Simulation summary

With r2SCAN+U, we obtain for nickel iron gallium oxide (NiFeGaO4) [P4122] an electric field gradient Vzz at Ga of 1.36 ×10²¹ V/m², a Ga-site field-gradient asymmetry parameter of 0.89, a size of the Ga NMR quadrupolar coupling CQ of 5.61 MHz and a frequency of the uppermost Ga NQR line of 3.15 MHz. Calculations on CuSSe2SrY [Cmcm] with r2SCAN meta-GGA yield an electric field gradient Vzz at Cu of -0.27 ×10²¹ V/m², a Cu-site field-gradient asymmetry parameter of 0.26, a size of the Cu NMR quadrupolar coupling CQ of 1.41 MHz, a frequency of the uppermost Cu NQR line of 0.714 MHz, an electric field gradient Vzz at Se of 8.88 ×10²¹ V/m² and a Se-site field-gradient asymmetry parameter of 0.18. With r2SCAN meta-GGA, we obtain for lanthanum palladium fluoride (LaPdF7) [P21/c] an electric field gradient Vzz at La of -9.88 ×10²¹ V/m², a La-site field-gradient asymmetry parameter of 0.50, a size of the La NMR quadrupolar coupling CQ of 49.2 MHz and a frequency of the uppermost La NQR line of 10.3 MHz. With r2SCAN meta-GGA, we obtain for Y2Rh5ZnGe2 [P4/mbm] an electric field gradient Vzz at Ge of -2.60 ×10²¹ V/m², a Ge-site field-gradient asymmetry parameter of 0.19, a size of the Ge NMR quadrupolar coupling CQ of 12.3 MHz and a frequency of the uppermost Ge NQR line of 2.05 MHz. Calculations on CaMgPtGa2 intermetallic [Imm2] with r2SCAN meta-GGA yield an electric field gradient Vzz at Ca of 2.70 ×10²¹ V/m², a Ca-site field-gradient asymmetry parameter of 0.16, a size of the Ca NMR quadrupolar coupling CQ of 2.66 MHz, a frequency of the uppermost Ca NQR line of 0.569 MHz, an electric field gradient Vzz at Mg of 1.03 ×10²¹ V/m² and a Mg-site field-gradient asymmetry parameter of 0.65. Calculations on RbRuBrCl6 [P1] with r2SCAN+rVV10 yield an electric field gradient Vzz at Rb of -1.46 ×10²¹ V/m², a Rb-site field-gradient asymmetry parameter of 0.90, a size of the Rb NMR quadrupolar coupling CQ of 4.71 MHz, a frequency of the uppermost Rb NQR line of 2.65 MHz, an electric field gradient Vzz at Ru of 13.4 ×10²¹ V/m² and a Ru-site field-gradient asymmetry parameter of 0.11. Calculations on cesium yttrium hafnium sulfide (Cs3Y3HfS8) [R-3m] with r2SCAN+rVV10 yield an electric field gradient Vzz at Hf of 2.97 ×10²¹ V/m², a Hf-site field-gradient asymmetry parameter of 0.00, a size of the Hf NMR quadrupolar coupling CQ of 242 MHz and a frequency of the uppermost Hf NQR line of 51.9 MHz. Calculations on O4TeZn [P2/c] with r2SCAN meta-GGA yield an electric field gradient Vzz at Zn of -5.22 ×10²¹ V/m², a Zn-site field-gradient asymmetry parameter of 0.32, a size of the Zn NMR quadrupolar coupling CQ of 15.4 MHz, a frequency of the uppermost Zn NQR line of 4.53 MHz, an electric field gradient Vzz at Te of -9.02 ×10²¹ V/m² and a Te-site field-gradient asymmetry parameter of 0.80. Calculations on barium yttrium nickel oxide (BaY2NiO5) [Immm] with r2SCAN+U yield an electric field gradient Vzz at Ba of -10.8 ×10²¹ V/m², a Ba-site field-gradient asymmetry parameter of 0.81, a size of the Ba NMR quadrupolar coupling CQ of 61.9 MHz, a frequency of the uppermost Ba NQR line of 34.2 MHz, an electric field gradient Vzz at Y of -6.72 ×10²¹ V/m² and an Y-site field-gradient asymmetry parameter of 0.53. With r2SCAN meta-GGA, we obtain for Ba6Bi2O18Te3 [Immm] an electric field gradient Vzz at Bi of -1.54 ×10²¹ V/m², a Bi-site field-gradient asymmetry parameter of 0.35, a size of the Bi NMR quadrupolar coupling CQ of 15.7 MHz and a frequency of the uppermost Bi NQR line of 2.59 MHz. With r2SCAN+U, we obtain for Sr2Ni(SeO3)2Cl2 [P21/c] an electric field gradient Vzz at Sr of -5.40 ×10²¹ V/m², a Sr-site field-gradient asymmetry parameter of 0.79, a size of the Sr NMR quadrupolar coupling CQ of 39.8 MHz, a frequency of the uppermost Sr NQR line of 6.29 MHz, an electric field gradient Vzz at Ni of 4.24 ×10²¹ V/m² and a Ni-site field-gradient asymmetry parameter of 0.09. With r2SCAN+rVV10, we obtain for lithium platinum bromide (Li2PtBr6) [P-31m] an electric field gradient Vzz at Li of 0.011 ×10²¹ V/m², a Li-site field-gradient asymmetry parameter of 0.00, a size of the Li NMR quadrupolar coupling CQ of 0.010 MHz, a frequency of the uppermost Li NQR line of 0.005 MHz, an electric field gradient Vzz at Br of 55.0 ×10²¹ V/m² and a Br-site field-gradient asymmetry parameter of 0.07.